First-principles data

A sheet of TaMoS4 (space group Pmmn) (1 layer) was studied in r²SCAN+rVV10, where its density of states within about 0.2 eV of the Fermi level equals 0.374 states/eV per atom.
Within PBE+D3(BJ), TaPtAs₂Br₂ (space group Pm) is found to have a density of states within about 0.2 eV of the Fermi level of 0.365 states/eV per atom.
Li₂AuGa (space group F4̄3m) was studied in optB88-vdW, where its density of states within about 0.2 eV of the Fermi level equals 0.298 states/eV per atom and its mean Fermi velocity equals 10.20 10⁵ m/s.
LaMnAs(100) (space group P4/nmm) (6.0 Å film) was studied in PBE, where its density of states within about 0.2 eV of the Fermi level equals 0.937 states/eV per atom, its spin polarisation near the Fermi level equals -26.52 % and its largest spin moment on one atom equals 2.043 μB.